Compound & Space group & Case & Theory & Remark & Solute-vacancy binding energy (positive if they attract) [eV] \\
\hline
TiN & Fm-3m & Mn migration by the vacancy mechanism, on N's site, paired with a vacancy of N & DFT-r2SCAN & not checked against measurements & 0.25 \\
ZrN & Fm$\bar{3}$m & Ru diffusion by exchange with a vacancy, on the N sublattice, in a pair with one N vacancy & optB86b-vdW on r2SCAN geometries & not checked against measurements & 0.02 \\
NiAl & Pm-3m & W migration by the vacancy mechanism, on Ni's site, paired with a vacancy of Ni & RPBE on r2SCAN geometries & not checked against measurements & 0.11 \\
CoSi$_{2}$ & Fm$\bar{3}$m & Na diffusion by exchange with a vacancy, on the Si sublattice, in a pair with one Si vacancy & DFT-r2SCAN & not checked against measurements; the host rearranges differently round the pair and the lone vacancy & 2.15 \\
HfN & Fm$\bar{3}$m & W diffusion by exchange with a vacancy, on the Hf sublattice, in a pair with one Hf vacancy & RPBE on r2SCAN geometries & not checked against measurements & 0.18 \\
MoP & P-6m2 & Co migration by the vacancy mechanism, on Mo's site, paired with a vacancy of Mo & optB86b-vdW on r2SCAN geometries & not checked against measurements & 0.10 \\
Mo$_{2}$N & I4$_{1}$/amd & Si diffusion by exchange with a vacancy, on the Mo sublattice, in a pair with one Mo vacancy & PBEsol on r2SCAN geometries & not checked against measurements; the host's order may not be its lowest; the perfect host can distort, which makes this less sure; may not be converged with the cell's size & 0.03 \\
TiAl3 & I4/mmm & Pd migration by the vacancy mechanism, on Al's site, paired with a vacancy of Al & DFT-r2SCAN & not checked against measurements; the host rearranges differently round the pair and the lone vacancy & 0.38 \\
WC & P$\bar{6}$m2 & Ag diffusion by exchange with a vacancy, on the C sublattice, in a pair with one C vacancy & optB86b-vdW on r2SCAN geometries & not checked against measurements; the host rearranges differently round the pair and the lone vacancy & 0.75 \\
TiC & Fm$\bar{3}$m & Ni diffusion by exchange with a vacancy, on the C sublattice, in a pair with one C vacancy & RPBE on r2SCAN geometries & not checked against measurements & 0.14 \\
Al3Sc & Pm-3m & Nb migration by the vacancy mechanism, on Al's site, paired with a vacancy of Al & optB86b-vdW on r2SCAN geometries & not checked against measurements & 0.07 \\
ZrC & Fm$\bar{3}$m & Cu diffusion by exchange with a vacancy, on the Zr sublattice, in a pair with one Zr vacancy & DFT-r2SCAN & not checked against measurements & 3.21 \\
TaN & P$\bar{6}$m2 & Ti diffusion by exchange with a vacancy, on the Ta sublattice, in a pair with one Ta vacancy & optB86b-vdW on r2SCAN geometries & not checked against measurements & 0.06 \\
V$_{2}$AlC & P6$_{3}$/mmc & Si diffusion by exchange with a vacancy, on the Al sublattice, in a pair with one Al vacancy & RPBE on r2SCAN geometries & not checked against measurements & 0.18 \\
Nb4N3 & I4/mmm & W migration by the vacancy mechanism, on Nb's site, paired with a vacancy of Nb & PBEsol on r2SCAN geometries & not checked against measurements & 0.12 \\
MoSi2 & I4/mmm & Ag migration by the vacancy mechanism, on Mo's site, paired with a vacancy of Mo & PBEsol on r2SCAN geometries & not checked against measurements; may not be converged with the cell's size & 0.32 \\
CuAl$_{2}$ & I4/mcm & Ga diffusion by exchange with a vacancy, on the Al sublattice, in a pair with one Al vacancy & PBEsol on r2SCAN geometries & not checked against measurements & 0.07 \\
RuTi & Pm$\bar{3}$m & Al diffusion by exchange with a vacancy, on the Ru sublattice, in a pair with one Ru vacancy & DFT-r2SCAN & not checked against measurements; a structure wasn't relaxed in its final electronic state & 0.08 \\
RuAl & Pm$\bar{3}$m & Co diffusion by exchange with a vacancy, on the Al sublattice, in a pair with one Al vacancy & RPBE on r2SCAN geometries & not checked against measurements; the vacancy wasn't relaxed in its final electronic state & 0.07 \\
Ta2C & P-3m1 & Ru migration by the vacancy mechanism, on Ta's site, paired with a vacancy of Ta & DFT-r2SCAN & not checked against measurements; a structure wasn't relaxed in its final electronic state & 0.50 \\
TaC & Fm$\bar{3}$m & Ti diffusion by exchange with a vacancy, on the Ta sublattice, in a pair with one Ta vacancy & RPBE on r2SCAN geometries & not checked against measurements & -0.10 \\
Ti$_{5}$Si$_{3}$ & P6$_{3}$/mcm & W diffusion by exchange with a vacancy, on the Ti sublattice, in a pair with one Ti vacancy & optB86b-vdW on r2SCAN geometries & not checked against measurements & 0.04 \\
Ta2N & P-31m & Ti migration by the vacancy mechanism, on Ta's site, paired with a vacancy of Ta & DFT-r2SCAN & not checked against measurements & -0.01 \\